Calculated properties

compound & symmetry & functional & harmonic average of the effective mass of holes over crystal directions [m0] & Hill-averaged shear modulus G$_H$ [GPa] & Hill Young's modulus E$_H$ [GPa] & polycrystalline Poisson's ratio ν (Hill average) & polycrystalline P-wave velocity [km s⁻¹] & transverse sound velocity v$_t$ of the polycrystalline aggregate [km s⁻¹] \\
\hline
Sn$_2$GeSiO$_8$ & Pm, monoclinic & PBEsol & 1.528 & 111.9 & 286.9 & 0.282 & 7.701 & 4.242 \\